Calculated properties

| Crystal | Space group | Case | Method | Remark | Result |
|---|---|---|---|---|---|
| amorphous phase of In-Ga-Zn-O with 2:3:1 cation stoichiometry | - | O atom (bonded to 1 In, 1 Ga and 1 Zn; 3.05 Å from the defect) at interstitial H (charge -1; as a hydroxyl; nearest metals Ga at 2.6 Å, Ga at 2.6 Å, Ga at 2.8 Å, Ga at 3.4 Å and Zn at 3.4 Å) | HSE06 on r2SCAN geometries | such values missed their lab check; a learned potential made the glass; it may ionize in a larger cell; metals trap two of the electrons, and in HSE06 such forms are almost never as stable as charge +1 | quadrupole coupling C_Q of ¹⁷O 5.13 MHz |
| polar orthorhombic (Pca21) Hf0.5Zr0.5O2 with Y on 6.25% of the cation sites and Ta on 6.25% of the cation sites | - | (001) film at 0% biaxial strain, one quasi-random Hf14Zr14Y2Ta2O64 cell, uniform polarization reversal with oxygen crossing the cation planes, through Pbcm | DFT-LDA | the same calculation in r2SCAN+rVV10 missed its lab check; real films switch at far lower fields | intrinsic coercive field from the path's steepest slope (forward) 16.9 MV/cm; intrinsic coercive field from the path's steepest slope (backward) 17.1 MV/cm |
| AuAl2 | Fm-3m, #225 | scandium diffusion by exchange with a vacancy, Al-site species + V_Al pair, chemical-potential range cut off by elemental precipitation or spontaneous vacancies, stability against other compounds not imposed | optB86b-vdW on r2SCAN geometries | the same calculation in r2SCAN missed its lab check; diffusion in real samples may be far faster | activation energy of diffusion with equilibrium vacancies (Au-rich) 1.89 eV; activation energy of diffusion with equilibrium vacancies (Al-rich) 2.55 eV |
| amorphous HfO2 with 6.7 OH groups/nm² | - | N atom (bonded to 2 C and Mo, and to Hf of the surface) of intact adsorbed Mo(NMe2)4, adsorption density 0.84 nm⁻² | r2SCAN on r2SCAN+rVV10 geometries | one small patch, and a learned potential made the glass; a lower magnetic state wasn't used; at best metastable, as a reacted form is lower | Bader charge of N (ground state) -1.22 e; Bader charge of N (with the core hole, counting its charge) -1.18 e; adsorbate's gain of Bader electrons with the core hole (which overstates the charge transfer) 0.18 |
| C_2O≡Si• near the interface of SiO2 on 3C-SiC(001) | - | 0.8 Å into the 3C-SiC from interface 1, total charge 0, reaction: Si• + H2O → Si-OH + H | r2SCAN+rVV10 | one path at one site in one model; the bonds that change differ from those named; a higher saddle may be missing; more than one step, with one saddle converged; not checked against measurements | energy of the transition state relative to the neutral dangling bond alone and H2O in the gas 1.78 eV |
| amorphous phase of In-Ga-Zn-O with 1:4:1 cation stoichiometry | - | Ga atom (bonded to 6 O at 1.96 to 2.07 Å), pristine structure from quench run 5 | r2SCAN with semicore states | such values missed their lab check; a learned potential made the glass; the sign means little, as η is near 1 | quadrupole coupling C_Q of ⁷¹Ga 8.4 MHz |
| the reaction WBr5* → WBr4* + Br* on Si-terminated tetragonal WSi2(112) precovered with 5.6 I per nm² | - | 1.24 nm² cell | r2SCAN+rVV10//rev-vdW-DF2 | the same calculation in rev-vdW-DF2 missed its lab check on clean surfaces' barriers; the layer has a lower arrangement that the search missed; the surface itself rearranges; the layer rearranges into a higher form than its reference, and a lower one may exist; may include a further rebuilding of the surface; it binds differently on the clean surface | energy of the transition state less that on the clean surface, both relative to the gas 3.26 eV |
| amorphous phase of In-Ga-Zn-O with 10:1:1 cation stoichiometry | - | metal atom (of those within 4 Å) whose 1s level changes most at an O vacancy (charge +2) | r2SCAN ΔSCF | not checked against measurements; a learned potential made the glass; without the cell's charged background, about 0.2 eV higher per unit of positive charge; some sites aren't minima in HSE06; some sites include a lasting rearrangement of the glass | core-level Zn 2p binding-energy shift (relative to its element's mean in the defect-free film, lowest of 5 sites where that is Zn) 0.04 eV; core-level Zn 2p binding-energy shift (relative to its element's mean in the defect-free film, highest of 5 sites where that is Zn) 0.63 eV |